[r²SCAN] tetragonal barium samarium iron sulfide BaSm2FeS5 in I4/mcm, #140: occupied S 3p band center relative to the valence band maximum = -3.31 eV